Computed values

Within r2SCAN+rVV10, In₃Te in I4/mmm is found to have an occupied Te 5p band center relative to the Fermi level of -2.84 eV. Within r2SCAN, Zn₆Gd₂Ge₃ in P6̄2m is found to have a Zn–Ge nearest-neighbor distance of 2.48 Å, a first-neighbor distance r(Zn–Zn) of 2.48 Å and a Gd–Ge nearest-neighbor distance of 3.09 Å. Within r2SCAN, In₂PdZr₆ in P6̄2m is found to have a ρλ product along the least favorable axis of 36.7 ×10⁻¹⁶ Ω m². Within r2SCAN, Al₄Ga₃Ba₂Ge in P4̄m2 is found to have an intraband plasma frequency of 4.50 eV, an RMS Fermi velocity of 8.63 ×10⁵ m/s, a product of resistivity and mean free path of 23.2 ×10⁻¹⁶ Ω m², a lowest Drude plasma frequency of 1.72 eV, a max. plasma freq. of 5.37 eV and a product of resistivity and electron mean free path along the most favourable axis of 16.8 ×10⁻¹⁶ Ω m². Zn₁₁CoMg in C2/m was studied in r2SCAN, where its elastic shear modulus equals 29.4 GPa, its Young modulus equals 79.6 GPa, its Poisson's ratio equals 0.35, its density equals 7.08 g/cm³, its B equals 90.3 GPa and its universal anisotropy equals 1.7. Within r2SCAN, SrRh3Ge2 in Imma is found to have a Sr 4d partial density of states at the Fermi level per eV per Sr atom of 0.13, a Rh 4d partial density of states at the Fermi level per eV per Rh atom of 0.41, a Ge 4s partial density of states at the Fermi level per eV per Ge atom of 0.028 and a Ge 4p partial density of states at the Fermi level per eV per Ge atom of 0.27. Within r2SCAN, In₂Cu₂Pd₂ZrHf in P4̄m2 is found to have a zz component of the Hf electric-field-gradient tensor in its principal axis system of 1.83 ×10²¹ V/m², an asymmetry parameter of the electric field gradient at Hf of 0.00, an absolute value of the nuclear quadrupole coupling constant of hafnium of 149 MHz, a maximum hafnium nuclear quadrupole resonance (NQR) frequency of 32.0 MHz, a zz component of the Zr electric-field-gradient tensor in its principal axis system of -0.16 ×10²¹ V/m² and an asymmetry parameter of the electric field gradient at Zr of 0.00. Within r2SCAN, BeCu₂GeSe₄ in I4̄2m is found to have a K/G of 2.05, a longitudinal speed of sound of 4.69 km s⁻¹, a sound velocity v_T (shear mode) of 2.55 km s⁻¹, an average sound speed v_avg of 2.85 km s⁻¹, a Debye characteristic temperature of 311 K and a minimum lattice contribution to the thermal conductivity of 0.73 W/(m K). PtH₁₄C₁₀O₄ in P1̄ was studied in r2SCAN+rVV10, where its effective mass m_n* for electrons 14° away from [101] equals 2.2 m_0, its effective mass m_n* for electrons 12° away from [111̄] equals 3.7 m_0 and its effective mass m_n* for electrons 4° away from [11̄0] equals 9.2 m_0. Within r2SCAN, BaAg2AlS4 in I222 is found to have an average volume of silver atoms by Bader partitioning of 20.6 Å³, an average volume of barium atoms by Bader partitioning of 25.3 Å³, an average volume of aluminum atoms by Bader partitioning of 5.1 Å³ and an average volume of sulfur atoms by Bader partitioning of 27.9 Å³. AlAgCl₅ in C2/c was studied in r2SCAN+rVV10, where its average volume of silver atoms by Bader partitioning equals 17.3 Å³, its average volume of aluminum atoms by Bader partitioning equals 4.6 Å³ and its average volume of chlorine atoms by Bader partitioning equals 31.7 Å³. Ni2HfTe3 in P21/m was studied in r2SCAN+rVV10, where its average net Bader charge per Ni atom equals -0.16 e, its average net Bader charge per Hf atom equals 1.70 e and its average net Bader charge per Te atom equals -0.46 e. Al₄IrSrSi₂ in P4/mmm was studied in r2SCAN, where its zz component of the Sr electric-field-gradient tensor in its principal axis system equals 3.31 ×10²¹ V/m², its asymmetry parameter of the electric field gradient at Sr equals 0.00, its absolute value of the nuclear quadrupole coupling constant of strontium equals 24.4 MHz, its maximum strontium nuclear quadrupole resonance (NQR) frequency equals 4.07 MHz, its zz component of the Al electric-field-gradient tensor in its principal axis system equals 2.88 ×10²¹ V/m² and its asymmetry parameter of the electric field gradient at Al equals 0.83. Within r2SCAN+rVV10, WMoTe3Se in P3m1 is found to have a hull distance of 51 meV per atom, a cohesive energy of 4.39 eV atom⁻¹, a density of 8.44 g/cm³ and a formation energy with SOC of -0.266 eV atom⁻¹. Within r2SCAN, CsInF₄·2H₂O in C2/c is found to have a bulk modulus of 26 GPa. CsF·2H2O in Pmc21 was studied in r2SCAN+rVV10, where its hole density-of-states effective mass equals 11 m_0, its 300 K effective density of valence-band states N_V equals 9.3e+20 per cm³ and its energy separation ΔE to the next valence band equals 0.00 eV.